DFT results

K2MoBrCl6 (P1) / r2SCAN+U+rVV10 shifted to the HSE06 gap / refractive index n (λ → ∞) 1.95 / high-frequency relative permittivity 3.79 / RI at 589 nm 2.06 / birefringence in the long-wavelength limit 0.330 / birefringence value (Δn) at λ = 589 nm 0.399 / optical absorption edge at 1 μm⁻¹ (direct transitions only) 1.42 eV
ordered RbI0.375Br0.125Cl0.5 (R-3m) / r2SCAN+rVV10 shifted to the HSE06 gap / refractive index n (λ → ∞) 1.63 / high-frequency relative permittivity 2.65 / RI at 589 nm 1.65 / birefringence in the long-wavelength limit 0.006 / birefringence value (Δn) at λ = 589 nm 0.006 / Abbe value 35
C13H11NO4 (P-1) / r2SCAN+rVV10 shifted to the HSE06 gap / refractive index n (λ → ∞) 1.88 / high-frequency relative permittivity 3.54 / RI at 589 nm 2.05 / birefringence in the long-wavelength limit 0.719 / birefringence value (Δn) at λ = 589 nm 1.067 / optical absorption edge at 1 μm⁻¹ (direct transitions only) 2.99 eV
Ca2AlO3Br (P4/nmm) / r2SCAN+rVV10 shifted to the HSE06 gap / refractive index n (λ → ∞) 1.83 / high-frequency relative permittivity 3.35 / RI at 589 nm 1.85 / birefringence in the long-wavelength limit 0.020 / birefringence value (Δn) at λ = 589 nm 0.022 / Abbe value 48